DFT results

When aluminum-site indium in luzonite Ga0.75Al0.25As (space group P-43m) (an ordered alloy, in the growth that favours it most, with chemical potentials relative to the elements of 0 eV for In and -0.47 eV for Al) is calculated with r2SCAN with HSE06 band edges (remark: not checked against measurements), the E_form at the VBM (q = 0) is 0.17 eV and the midgap formation energy is 0.17 eV.
When indium-site rhenium in ordered In0.125Al0.875N (space group Cm) (an ordered alloy, with the pure elements as reservoirs) is calculated with HSE06 (remark: a hybrid suits this metal reservoir poorly; not checked against measurements), the E_form at the VBM (q = 0) is 3.29 eV and the E_form at the VBM (q = -1) is 7.34 eV.
We ran r2SCAN with HSE06 band edges on oxygen-site bromine in tetragonal perovskite PbTiO3 (on the 1b site with 1 Ti neighbours at a mean 1.76 Å, in the growth that favours it most, with chemical potentials relative to the elements of -1.69 eV for Br and -2.69 eV for O) (remark: not checked against measurements) and found that its E_form at the VBM (q = +1) is 0.60 eV and its midgap formation energy is 2.12 eV.
We ran r2SCAN with HSE06 band edges on an interstitial argon atom in tetragonal BaTiO3 (space group P4mm) (in the growth that favours it most, with chemical potentials relative to the elements of 0 eV for Ar) (remark: the perfect host is probably unstable at 0 K; a lower state may be missing; not checked against measurements) and found that its E_form at the VBM (q = +1) is 6.25 eV.
We ran r2SCAN with HSE06 band edges on zinc-site iridium in sphalerite (ZnS) (in the growth that favours it most, with chemical potentials relative to the elements of 0 eV for Ir and -1.12 eV for Zn) (remark: not checked against measurements) and found that its E_form at the VBM (q = +2) is 0.95 eV, its E_form at the VBM (q = +1) is 1.44 eV, its E_form at the VBM (q = 0) is 2.51 eV, its E_form at the VBM (q = -1) is 5.07 eV, its E_form at the VBM (q = -2) is 8.37 eV and its E_form at the VBM (q = -3) is 12.10 eV.
When yttrium-site strontium in YAl3N4 (space group Cm) (an ordered alloy, in the growth that favours it most, with chemical potentials relative to the elements of -0.75 eV for Sr and -2.89 eV for Y) is calculated with r2SCAN with HSE06 band edges + a polaron self-interaction correction (remark: the host itself is unstable; the chemical potentials are unsure; not checked against measurements), the E_form at the VBM (q = 0) is 2.43 eV.
When Pt on Pb's site in Pb2ZrTiO6 (space group R3m) (on the 3a site with 9 O neighbours at a mean 2.77 Å, in the growth that favours it most, with chemical potentials relative to the elements of 0 eV for Pt and -1.32 eV for Pb) is calculated with r2SCAN with HSE06 band edges (remark: not checked against measurements), the E_form at the VBM (q = +4) is -1.04 eV, the E_form at the VBM (q = +3) is -0.70 eV, the E_form at the VBM (q = +2) is -0.19 eV, the E_form at the VBM (q = +1) is 0.63 eV, the E_form at the VBM (q = 0) is 1.41 eV and the midgap formation energy is 1.41 eV.
When fluorine-site bromine in rhombohedral AlF3 (in the growth that favours it most, with chemical potentials relative to the elements of -1.67 eV for Br and -5.17 eV for F) is calculated with r2SCAN with HSE06 band edges (remark: an unsure finite-size correction; not checked against measurements), the E_form at the VBM (q = +4) is -2.58 eV, the E_form at the VBM (q = +3) is -3.14 eV and the E_form at the VBM (q = +2) is -2.82 eV.
When hafnium-site copper in zircon-type HfSiO4 (in the growth that favours it most, with chemical potentials relative to the elements of -0.47 eV for Cu and -9.45 eV for Hf) is calculated with r2SCAN with HSE06 band edges (remark: an unsure finite-size correction; not checked against measurements), the E_form at the VBM (q = -3) is 13.29 eV.
When lithium-site rhodium in ferroelectric LiTaO3 (space group R3c) (with the pure elements as reservoirs) is calculated with HSE06 (remark: an unsure finite-size correction; a hybrid suits this metal reservoir poorly; not checked against measurements), the E_form at the VBM (q = +5) is -5.70 eV.
We ran r2SCAN with HSE06 band edges on Sc on Hf's site in HfO2 (space group P42/nmc) (in the growth that favours it most, with chemical potentials relative to the elements of -8.04 eV for Sc and -9.07 eV for Hf) (remark: not checked against measurements) and found that its E_form at the VBM (q = +1) is -0.06 eV.
We ran HSE06 on B on Te's site in rhombohedral Bi2Te3 (space group R-3m) (on the 6c site with 3 Bi + 2 Te neighbours at a mean 3.36 Å, with the pure elements as reservoirs) (remark: an unsure finite-size correction; not checked against measurements) and found that its E_form at the VBM (q = +5) is 1.76 eV.